CdO2Sn, two-dimensional (2D) nanosheet / DFT-LDA / ionisation energy: 4.99 eV
BiS6Sb3, two-dimensional (2D) nanosheet / HSE06@PBE (remark: doubtful) / ionisation energy: 6.37 eV